Within RPBE//r2SCAN+rVV10, the reaction SiH3* + H* → SiH2* + H2(g) (elimination from an adsorbed fragment; the group's H leaves with the other site's H) at two neighbouring atoms of a step's edge (Si-SiH3 and Si-H) on otherwise H-saturated Si(001)(2×1) containing SB steps without rebonding (A = 4.73 nm² per surface cell) (remark: not checked against measurements) is found to have a forward activation energy of 2.49 eV. The reaction AcOH → OAc* + H* (by O-H scission, opening one of the surface's Si-O bonds; AcOH = acetic acid) on methylated a-SiO2 (SiOCH model) with 2.8 Si-CH3 and 1.4 OH per nm² (A = 1.45 nm² per cell) was studied in HSE06-D3(BJ)//r2SCAN+rVV10 (remark: r2SCAN+rVV10 missed its lab check on barriers; a lower, reacted state exists; one patch of a glass that a learned potential made; the slab may have a lower form), where its transition-state energy relative to the adsorbed state equals 1.63 eV. The reaction BH2* → BH* + H* (decomposition of an adsorbed fragment; the group's H moves to a surface Si atom that is three or more bonds from its site, and its B atom bonds to a surface Si atom that is two bonds from its site) at the two atoms of one dimer (Si-BH2 and Ge-H) on otherwise bare Si(001)-(2×1) (A = 2.36 nm² per surface cell) was studied in rev-vdW-DF2//r2SCAN+rVV10 (remark: r2SCAN+rVV10 missed its lab check on barriers; the starting surface may have a lower form), where its forward activation energy equals 1.04 eV and its activation energy for the back reaction equals 1.92 eV.